First-principles data

PBEsol+SOC predicts that AgPtSc2 in P4/mmm has a theoretical band gap E_g of 0.0 eV.
r²SCAN+SOC predicts that Al2La2Sc in Cmmm has a theoretical band gap E_g of 0.0 eV.
DD-RSH-CAM+SOC gives ZnMg4S5 in R3m (at the lattice parameters of Mg4ZnSe5) a theoretical band gap E_g of 4.1 eV.
DFT (PBEsol) gives B2NP in I-42d (under uniaxial strain of -2% in the [100] direction) a theoretical band gap E_g of 2.0 eV.
DFT (r2SCAN) predicts that WTiTa2C2 in P3m1 has a theoretical band gap E_g of 0.0 eV.
Experimentally, ZrRuSi (Fe2P type, P-62m) has a band gap of 0 eV (a metal, no gap). DFT (r2SCAN) gives ZrRuSi in Pnma a theoretical band gap E_g of 0.0 eV.
vdW-DF-cx gives SnSiS2Se2 in C2 (at the lattice parameters of GeSiS2Se2) a theoretical band gap E_g of 1.7 eV.
hybrid DFT (HSE06) predicts that RhMn4Ta in F-43m has a theoretical band gap E_g of 0.0 eV.
In the lab, unstrained ZrN (NaCl type, Fm-3m) shows a band gap of 0 eV (a metal, no gap). rSCAN gives rock-salt ZrN in Fm-3m ([001]–[110] shear strain: +4.5%) a theoretical band gap E_g of 0.0 eV.
hybrid DFT (HSE06) predicts that GeSi3C6 in Cm (under 10 GPa pressure) has a theoretical band gap E_g of 0.0 eV.
hybrid DFT (HSE06) gives InAl2NP2 in P3m1 (at 16 GPa) a theoretical band gap E_g of 1.2 eV.
r²SCAN+D3(BJ)-ATM gives Cd3In3P3SeS2 in Cm a theoretical band gap E_g of 1.1 eV.
OFR2 predicts that WAl5 in R32 (+2.4% uniaxial strain along [1-100]) has a theoretical band gap E_g of 0.0 eV.
Experiment gives unstrained ZnTe (F-43m) a band gap of 2.2 eV (approximate). DD-r²SCANH predicts that ZnTe in P6422 (-2.4% biaxial strain in the (11-20) plane) has a theoretical band gap E_g of 1.3 eV.
DFT (LDA) gives Ti2TaC3 in Immm a theoretical band gap E_g of 0.0 eV.
WC predicts that SnGaAgS4 in I-4 has a theoretical band gap E_g of 1.4 eV.